Task: estimate the rVV10 result for a sheet of ZrSnS4 (space group Pmc21) (2 layers).
Answer: electron affinity χ 6.46 eV

Task: estimate the r2SCAN+D3(BJ)-ATM result for a neutral Br-site vacancy (V_Br) (site 1 of 2) in NaAg2SbBr6 (space group #146) (30-atom supercell, referenced to the pure elements).
Answer: defect formation enthalpy ΔHf 2.70 eV

Q: What does optB88-vdW give for a neutral Sc-site vacancy (V_Sc) (site 2 of 4) in Sc4Al3N7 (space group #8) (42-atom supercell, referenced to the pure elements) (remark: doubtful: it includes the strain energy of another functional's geometry)?
A: The defect formation enthalpy ΔHf is 8.68 eV.

Q: What does DFT (r2SCAN) give for CrB-type YGe (100) (t_film = 8.5 Å)?
A: The electronic density of states near the Fermi level (within about 0.2 eV) is 0.777 states/eV per atom.

Task: estimate the DFT (r2SCAN) result for the (101) surface of Sr2Cu (space group I4/mmm) (11.0 Å film).
Answer: mean NN distance 2.886 angstrom, distance between the top and bottom atomic planes of the slab 9.317 angstrom and min. internuclear distance 2.527 angstrom

Task: estimate the hybrid DFT (HSE06) result for ZrNbNi2Ge4 (space group #99).
Answer: calculated band gap 0.00 eV

Task: estimate the r2SCAN+rVV10 result for Fe substituting for Cu (site 2 of 2) in Cu3PSe4 (space group Pmn21) (1 in 12).
Answer: cell spin magnetic moment 3.01 μ_B and maximum spin magnetic moment on a single atom 2.984 μ_B

Q: What does MACE-MPA-0 (machine-learned potential) give for Mn2Fe3Pd (space group #12)?
A: The min. optical phonon freq. at Γ (imag. as negative) is 116.1 1/cm.

Task: estimate the DFT (r2SCAN) result for Cu2CoSiO5 (space group #12).
Answer: maximum spin magnetic moment on a single atom 2.650 μ_B

Task: estimate the DFT (r2SCAN) result for K2AgAuSe2 (space group #38).
Answer: atomic volume 27.3 Å^3/atom

Q: What does DFT (r2SCAN) give for SrCaNI (11-20) (space group #166) (t_film = 5.8 Å)?
A: The E_vac − E_VBM is 2.99 eV.

Task: estimate the DFT (LDA) result for Pd2Ni (100) (space group #139) (t_film = 6.8 Å).
Answer: calculated band gap 0.00 eV

Task: estimate the DFT (r2SCAN) result for the (110) surface of Mn2Fe2PdNi3 (space group P4/mmm) (3.7 Å film).
Answer: surface formation energy 1.98 J/m²

Task: estimate the TASK result for substitutional Si on the P site (Si_P) in monazite-type BiPO4 (12.5% Si-doped).
Answer: calculated HOMO-LUMO gap 0.000 eV

Task: estimate the DFT (LDA) result for a neutral Zn vacancy (12-fold site) in Mg2Ir3Zn3 (space group Amm2) (24-atom cell).
Answer: electronic density of states near the Fermi level (within about 0.4 eV) 0.659 states/eV per atom

Task: estimate the DFT (PBEsol) result for W2RuNi2Si4 (11-20) (space group #156) (t_film = 7.8 Å).
Answer: vacuum work function 4.75 eV